Q: What does r2SCAN+rVV10 give for monoclinic Na3Ce2ScSe6 in No. 12?
A: The atomic volume is 25.8 Å^3/atom.

Q: What does r2SCAN+rVV10 give for rhombohedral ordered Na0.5Li0.5SnI3 in No. 146?
A: The atomic volume is 37.4 Å^3/atom.

Q: What does r2SCAN meta-GGA give for tetragonal Sr2MgPd3Al4 in No. 115?
A: The atomic volume is 21.0 Å^3/atom.

Task: estimate the r2SCAN meta-GGA result for orthorhombic MgRh5Zn6 in No. 71.
Answer: atomic volume 13.6 Å^3/atom

Q: What does r2SCAN meta-GGA give for orthorhombic Zr4RuPd in No. 65?
A: The atomic volume is 19.5 Å^3/atom.

Q: What does r2SCAN+rVV10 give for monoclinic Hg2In2ZrCl6 in No. 12?
A: The atomic volume is 29.1 Å^3/atom.

Task: estimate the r2SCAN meta-GGA result for Y7Al in Fm-3m.
Answer: atomic volume 30.8 Å^3/atom

Task: estimate the r2SCAN meta-GGA result for orthorhombic YCu5S4 in No. 71.
Answer: atomic volume 16.4 Å^3/atom

Q: What does r2SCAN meta-GGA give for tetragonal LiLaOTe in No. 129?
A: The atomic volume is 21.7 Å^3/atom.

Task: estimate the r2SCAN+U result for CoGaCrO4 in P4122.
Answer: atomic volume 10.3 Å^3/atom

Task: estimate the r2SCAN meta-GGA result for monoclinic Y2RuSi in No. 11.
Answer: atomic volume 22.0 Å^3/atom

Q: What does r2SCAN meta-GGA give for monoclinic TaNb4In in No. 12?
A: The atomic volume is 18.7 Å^3/atom.